At the DFT (PBEsol) level, a (112̄0)-oriented hexagonal MgFeB₄ surface (P6/mmm) (9.0-Å-thick slab) shows a magnetic moment of 0.20 μB per atom.